Calculated properties

- tetragonal CoFe8(211) slab [I4/mmm]: DFT-r2SCAN E_vac − EF 4.25 eV
- Zr2Ge [I4/mcm], (001) surface: DFT-r2SCAN E_vac − EF 4.18 eV
- hexagonal Zn3Ni2Ca(20-21) slab [P6/mmm], spin-restricted: DFT-r2SCAN E_vac − EF 4.00 eV
- monoclinic Pd5Se2(100) slab [C2/c]: DFT-r2SCAN E_vac − EF 5.04 eV
- orthorhombic CuHf2Si4(111) slab [Cmcm]: r²SCAN+rVV10 E_vac − EF 4.33 eV
- cubic Co8N(111) slab [Fm-3m]: DFT-r2SCAN E_vac − EF 5.17 eV
- monoclinic RhGeS(100) slab [P2_1/c]: DFT-r2SCAN E_vac − EF 5.18 eV
- Sc2RuIn [Fm-3m], (111) surface: DFT-r2SCAN E_vac − EF 3.73 eV
- orthorhombic CuNiSc(001) slab [Pnma], spin-restricted: DFT-r2SCAN E_vac − EF 3.19 eV
- cubic Mn3Ta(210) slab [Fm-3m]: DFT-r2SCAN E_vac − EF 3.94 eV
- monoclinic Zr2Hf3Si4(102) slab [P2_1/c]: DFT-r2SCAN E_vac − EF 3.90 eV
- L12 Pt3Mn(111) slab: DFT-r2SCAN E_vac − EF 5.13 eV